DFT results

Compound, Case, Method, Remark, Binding energy (positive if bound) relative to interstitial F 7.0 Å into the amorphous InGaZn4O7 (Fermi level at the CBM of amorphous InGaZn4O7) [eV]
O vacancy with added F near the amorphous Al2O3/amorphous InGaZn4O7 interface, distance from interface 1 into the amorphous InGaZn4O7: 2.2 Å, r2SCAN, one site in one model; not checked against measurements, 1.41